First-principles data

At the r2SCAN level, Na2YInO4 (P2/m) shows an O 2p orbital occupancy per atom of 5.1 and an occupied O 2p band centre relative to the VBM of -1.12 eV.

At the HSE06 level, MnAmOTe2 (C2/m) shows a calculated Eg of 0.00 eV.

At the r2SCAN level, Pd4P (Pm) shows a free-carrier plasma frequency of 2.48 eV, an rms Fermi velocity ⟨v_F²⟩^(1/2) of 3.18 ×10⁵ m/s, a figure of merit ρ0λ of 27.6 ×10⁻¹⁶ Ω m², a lowest plasma frequency ωp of 1.83 eV, a maximum plasma frequency of 2.84 eV and a ρλ product along the best axis of 22.6 ×10⁻¹⁶ Ω m².

At the r²SCAN+rVV10 level, C10H11CrNO2 (P2_1/m) shows a pressure coefficient of the band gap dE_g/dP of 21.9 meV/GPa, a calculated change in band gap per unit volumetric strain of -0.27 eV, a calculated volume deformation potential of the minimum direct band gap of -0.28 eV and a bulk modulus B of 12.3 GPa.

According to r²SCAN+U, NiTaO4 (P2/c) has an elastic stiffness C44 of 75.0 GPa, an elastic stiffness C55 of 103 GPa, an elastic stiffness C66 of 69.7 GPa, an elastic stiffness C15 of 2.5 GPa, an elastic stiffness C25 of -25.9 GPa and an elastic stiffness C35 of -20.3 GPa.

According to r²SCAN+rVV10, ordered Ba0.5Sr0.5S (P6_3/mmc) has a Sr NQCC (absolute value) of 4.29 MHz, a highest ν_NQR(Sr) of 0.715 MHz, an EFG tensor eigenvalue Vzz for S of -0.35 ×10²¹ V/m², a ηQ(S) of 0.00, a S NQCC (absolute value) of 0.585 MHz and a highest ν_NQR(S) of 0.292 MHz.

At the r2SCAN level, Sr2MgPaS5 (Cmc2_1) shows a me* of 1.30 m₀.

According to r2SCAN, Sc4InC2S (P-6m2) has a V/N of 17.0 Å³ per atom.